| Crystal | Theory | Remark | d(C–H) at the transition state for the bond being cleaved [angstrom] | H···O distance in the TS geometry (bond making) [angstrom] | Magnitude of the TS imaginary frequency with the slab atoms held fixed [cm⁻¹] | q_Bader(ads) at the TS [e] | ΔZPE‡ (forward) [eV] |
|---|---|---|---|---|---|---|---|
| the reaction Ru(EtCp)* + O* → Ru(cyclo[C(CHCH3)CHCHCHCH])* + OH* on Ru(10-11) | rev-vdW-DF2 | the barrier may be too low, as DFT didn't follow the whole path | 1.54 | 1.10 | 586 | -0.50 | -0.14 |
| reaction CH3C(C)O* + O* → CH2C(C)O* + OH* on the Mo(110) surface | rev-vdW-DF2 | - | 1.59 | 1.12 | 898 | -2.26 | -0.13 |